amorphous In-Ga-Zn-O (In:Ga:Zn = 1:4:1), O atom (bonded to 2 Ga and 2 Zn at 1.86 to 2.29 Å), pristine, quenched model 6
functional: LAK on r²SCAN geometries
remark: such values missed their lab check; a learned potential made the glass; the sign means little, as η is near 1
¹⁷O C_Q: -3.12 MHz

amorphous In-Ga-Zn-O (In:Ga:Zn = 3:1:1), O atom (bonded to 4 In; 2.71 Å from the defect) at an O vacancy with one H 2.9 Å away (charge -1; as H on metal; the missing O was bonded to 2 In, 1 Ga and 1 Zn; the metals nearest to the vacant site are Ga at 1.4 Å, In at 2.0 Å, In at 2.2 Å, Zn at 2.4 Å and Ga at 3.2 Å)
functional: LAK on r²SCAN geometries
remark: such values missed their lab check; a learned potential made the glass; the structure isn't a minimum in HSE06; it may ionize in a larger cell; metals trap two of the electrons, and in HSE06 such forms are almost never as stable as charge +1; the sign means little, as η is near 1
¹⁷O C_Q: -1.75 MHz

amorphous In-Ga-Zn oxide (In:Ga:Zn = 1:1:2), O atom (bonded to 2 In and 2 Zn; 3.75 Å from the defect) at interstitial H (charge -1; as a hydroxyl; nearest metals Ga at 2.3 Å, Ga at 2.4 Å, In at 2.8 Å, In at 2.8 Å and Zn at 2.9 Å)
functional: r2SCAN meta-GGA
remark: not checked against measurements; a learned potential made the glass; it may ionize in a larger cell; metals trap two of the electrons, and in HSE06 such forms are almost never as stable as charge +1; includes a lasting rearrangement of the glass; without the cell's charged background, about 0.2 eV higher per unit of positive charge; with the core hole its sign may differ
initial-state O 1s binding energy relative to the average for oxygen in the defect-free film: -0.29 eV
initial-state oxygen 1s core-electron binding energy minus that of the same atom without the defect: -0.09 eV

amorphous In-Zn oxide (In:Zn = 5:1), O atom (bonded to 3 In at 2.01 to 2.17 Å), defect-free, quenched sample 3
functional: LAK on r²SCAN geometries
remark: such values missed their lab check; a learned potential made the glass
¹⁷O C_Q: -3.41 MHz

gaseous Nb(BCl2NC(CH3)3)(N(CH3)2)3Cl
functional: ωB97X-D3(BJ)
remark: a species has a lower, rearranged form
permanent dipole moment: 6.06 D

amorphous In-Ga-Zn oxide (In:Ga:Zn = 3:2:1), O atom (of a hydroxyl; neighbours Ga at 2.10 Å (which has 5 O), In at 2.14 Å (5 O), In at 2.33 Å (6 O); H at 0.973 Å; 0.97 Å from the defect) at interstitial H (charge -1; as a hydroxyl; nearest metals Ga at 2.6 Å, In at 2.7 Å, In at 2.8 Å, In at 3.0 Å and In at 3.4 Å)
functional: LAK on r²SCAN geometries
remark: such values missed their lab check; a learned potential made the glass; it may ionize in a larger cell; metals trap two of the electrons, and in HSE06 such forms are almost never as stable as charge +1
¹⁷O C_Q: -6.76 MHz
asymmetry η<sub>Q</sub> of the quadrupole coupling tensor: 0.40

amorphous Ga-Zn oxide (Ga:Zn = 2:1), Ga atom (bonded to 4 O at 1.79 to 1.99 Å), defect-free, quenched sample 4
functional: LAK on r²SCAN geometries
remark: such values missed their lab check; a learned potential made the glass
⁷¹Ga quadrupole coupling C_Q (eQV_zz/h): -30.9 MHz

the aqueous oxidation of the Ge-Ge bond of GeH(OH)2-GeH3 (a cluster model of germanium) by H2O2 with NH3, 3 further explicit waters, etchant at 1 mol/L, its parts already together, multistep oxidation
functional: r²SCAN-D4/SMD//B3LYP-D4
remark: this method missed its lab check; the change with temperature is unreliable; ωB97M-V's barriers for Ge and SiGe are far above those from measured etch rates
log10(k<sub>Eyring</sub>/s⁻¹) per bond at 80 °C with 1 mol/L pre-associated etchant: 2.9

reactant complex of the gas-phase ligand exchange B(CH3)3 + SiH3N(CH3)2 → B(CH3)2(N(CH3)2) + SiH3CH3, singlet state
functional: ωB97M-V//ωB97X-D3(BJ)
remark: not checked against measurements
enthalpy relative to the separated reactants at 298 K: -45.9 kJ mol⁻¹

cubic gallium(III) arsenide, Sn<sub>Ga</sub>–V<sub>As</sub>, μ<sub>tot</sub>(q = 0) = 0 μB, μ<sub>tot</sub>(q = -1) = 1 μB
functional: r2SCAN meta-GGA
remark: the same atoms are lower as another defect
generalised configuration coordinate offset ΔQ between the 0 and -1 charge states: 5.24 amu^½ Å
ΔR<sub>max</sub> between charge states 0 and -1: 0.56 angstrom

vanadium mononitride (VN) [P-6m2], vacancy-mediated titanium diffusion, occupying the V lattice site, associated with a missing V atom
functional: PBEsol on r²SCAN geometries
remark: not checked against measurements; activation energies built on it missed their lab check
migration barrier within the (001) plane: 2.70 eV
upper limit on the migration energy for diffusion in all three dimensions: 2.87 eV
highest transition-state energy among the impurity hops, referenced to the ground-state impurity–vacancy complex: 2.16 eV

Zn2SnO4 [P4122], interstitial Mo
functional: r²SCAN with HSE06 band edges
remark: a lower state may be missing; the guest may have taken a host atom's site; less sure for a partly filled d or f shell; an unsure finite-size correction; the host's gap may be too narrow
(+4/+3) defect level above the top of the valence band: 1.82 eV
(+4/+3) defect level below the bottom of the conduction band: 1.45 eV

grain-boundary Zr in bcc W, S3 (112)[1-10] symmetric tilt boundary, solute on the W site 1.4 Å away from the interface plane, boundary area of 0.74 nm² per solute atom
functional: r2SCAN meta-GGA
remark: this method missed its lab check
E<sub>seg</sub> relative to a substitutional site in bulk W (negative if bound): -0.02 eV

indium(III) phosphide (InP) [F-43m], ordered alloy with C on 1 of 8 In sites, R3m In<sub>7</sub>CP<sub>8</sub> cell, zero net charge, [111] tensile loading, transverse and shear stresses relaxed
functional: r2SCAN meta-GGA
remark: the cell distorts with no load, and only one orientation of that was followed
volume change at 1% tensile strain: 0.5 %
volume change at 2.5% tensile strain: 1.4 %
volume change at 5% tensile strain: 2.9 %
volume change at 7.5% tensile strain: 4.6 %
volume change at 10% tensile strain: 6.4 %
volume change at 12.5% tensile strain: 8.3 %

chlorinated α-Al2O3(0001), with 5.1 terminal Cl and 5.1 bridging OH per nm², Si atom (in C4H12NSi; bonded to 2 H and N, and to 3 O of the surface) of the adsorbed product of the step O-H* + SiH2(NEt2)2 → O-SiH2(NEt2)* + HNEt2, coverage 0.73 per nm²
functional: r²SCAN ΔSCF on r²SCAN+rVV10 geometries
remark: its lab check passed, but had no case like this; the product may have lower forms
binding energy E<sub>b</sub> of the silicon 2p3/2 level with respect to the vacuum level of the surface without adsorbates (calibrated to one measured line): 108.60 eV

densified SiO<sub>2</sub> glass, reaction Si-O + NH3 → Si-NH2 + H-O of one molecule with one Si-O bond, reactant complex, one 1.63 Å Si–O bond chosen for a low-energy product, attacked Si bonded to 4 O, leaving O bonded to 2 Si at 138° to the reacting bond
functional: r²SCAN+rVV10
remark: the glass is a bond-switching model; other bonds change too
Si–O distance (attacked atom to leaving atom): 1.62 angstrom
distance from the molecule-derived N to the attacked Si site: 3.09 angstrom
interatomic distance between the reacting molecule's N and the migrating H: 1.01 angstrom
internuclear distance r from the migrating H to the leaving-group O: 3.43 angstrom